A sheet of GeP (germanium phosphide) was studied in PBEsol, where its cell length a equals 3.606 angstrom, its cell length b equals 21.13 angstrom, its average distance from each atom to its closest neighbor equals 2.340 angstrom and its thickness d from the bottommost to the topmost atom equals 4.940 angstrom.
RbKMnAs2 (Cmcm) was studied in PBE, where its cell length a equals 6.776 angstrom, its cell length b equals 16.18 angstrom and its lattice parameter c equals 5.597 angstrom.
Within r²SCAN, zinc-blende BP (F-43m) (-3% biaxial strain in the (111) plane) is found to have an E_strain of 33.70 meV/atom and an average of the two in-plane principal stresses (tension taken as positive) of -15.79 GPa.
HfGeO4 (hafnium germanate) (Cmmm) was studied in PBE, where its transverse acoustic velocity v_T in polycrystalline form equals 3.744 km s⁻¹ and its Θ_D (elastic) equals 553.1 K.
CdZnS2 (P-4m2) was studied in PBEsol+D3(BJ), where its calculated smallest direct gap equals 1.639 eV.
ScInAl2N4 (Pm) was studied in PET-OMat-S (machine-learned potential), where its arithmetic mean of the Voigt and Reuss shear moduli equals 70.68 GPa, its Hill Young's modulus E_H equals 183.5 GPa, its Poisson's ratio ν_H in the Hill approximation equals 0.298, its polycrystalline longitudinal elastic wave velocity v_l equals 7.527 km s⁻¹, its transverse acoustic velocity v_T in polycrystalline form equals 4.039 km s⁻¹ and its Θ_D (elastic) equals 572.2 K.
InAlPAs (Pmm2) (at p = 2 GPa) was studied in PBE (remark: without LO-TO splitting), where its highest Γ-point phonon frequency equals 402 1/cm.
BaTi2HfO6 (P4/mmm) was studied in SevenNet-0 (machine-learned potential), where its lowest zone-center optical phonon frequency (negative if imaginary) equals -183.8 1/cm.
Within PBE, SnTeO4 (Cmmm) is found to have a calculated band-gap energy of 0.63 eV.
Within BLYP, La3YO6 (Pm) (-1.5% biaxial strain in the (001) plane) (remark: doubtful) is found to have an electron effective mass of 1.49 m₀.
Within PBEsol, ScPb2NbO6 (Pmm2) ((010) in-plane biaxial strain of -1%) is found to have a maximum first-shell O–neighbour separation r_max of 2.203 angstrom and a strain along the (010) plane normal of 0.708 %.
Within PBEsol, Ni2AgCuSn4 (P2/m) is found to have a ΔH_f of -0.16 eV atom⁻¹.